compound, symmetry, system, functional, remark, result
Ba2 In1, P-62m, -, WC, doubtful, electronic DOS in a window of about ±0.2 eV centered on the Fermi energy 1.213 states/eV per atom
Bi1 Pd5 Zn1, P4/mmm, under biaxial strain of +1% in the (001) plane, DFT-r2SCAN, -, R at 589 nm 65.01 %; n at 589 nm 2.538; 589 nm extinction coefficient 4.062; n at 193 nm 1.188; 193 nm extinction coefficient 1.604
Ag6 Ca1 Ge2, P4/mmm, under biaxial strain of +1% in the (001) plane, rev-vdW-DF2, -, electronic DOS in a window of about ±0.2 eV centered on the Fermi energy 0.282 states/eV per atom
Fe6 Ga2 N1, P4/mmm, +2.4% biaxial (001) strain at constant perpendicular cell length, DFT-HSE06, -, magnetic moment per atom 1.7 μB/atom
Bi1 La1 O6 Sn2, R-3, -, DFT-PBEsol, -, hole effective mass (harmonic mean over directions) 1.831 m0
C1 O2, Pbcn, at 4 GPa, HLE17, -, computed minimum vertical band gap 8.200 eV
Ba1 H1 Sb1, P1, under biaxial strain of -3% in the (010) plane, SevenNet-0 (machine-learned potential), -, total energy per atom referenced to zero strain 6.129 meV atom⁻¹; mean in-plane normal stress in the tension-positive convention -1.103 GPa
LaInCu2Te4, P2/m, on the lattice of YInCu2Te4, M08-HX, -, computed E_gap 2.7 eV
F6 Ge1 K2 Mn1, R-3, magnetic ordering: UUD, r2SCAN50, "doubtful: the k-mesh, or the interpolation on it, may be too coarse", ΔE vs. the calculation with initially parallel spins -1.226 meV per Mn atom
La2 Mg1 O6 Zr1, R-3, -, BLYP, doubtful: it includes the strain energy of another functional's geometry, ΔEf -3.4 eV per atom
Nb1 Pt1 Ta1 Te6, Cm, -, DFT-HSE06, -, electronic DOS in a window of about ±0.2 eV centered on the Fermi energy 0.196 states/eV per atom
As1 B7 N3 P3, Imm2, at 4 GPa, GFN1-xTB (tight binding), -, computed minimum vertical band gap 2.414 eV
Au2 Ba1 Se4 Si1, I222, -, optB88-vdW, -, cell volume per atom 28 Å³ per atom
Au3 Cu1, Pmmn, under biaxial strain of +1.6% in the (001) plane, DFT-HSE06, "doubtful: the k-mesh, or the interpolation on it, may be too coarse", electronic DOS in a window of about ±0.2 eV centered on the Fermi energy 0.269 states/eV per atom
B4 Ga1 Hf1, Immm, -, MACE-MPA-0 (machine-learned potential), without LO-TO splitting, highest phonon wavenumber at q = 0 (without LO–TO splitting) 806 cm^-1
SnF4, C2/c, at 4 GPa, mTASK, -, computed minimum vertical band gap 5.704 eV